First-principles data

r²SCAN gives Ti2Cr3Si (space group P63/mmc) an average volume per atom of 13.2 Å³ per atom.

DD-r²SCANH gives ordered K0.5Na0.5Cl (space group #166) a difference between the lowest direct and fundamental band gaps (E_dir − Eg) in DD-r2SCANH of 0.00 eV.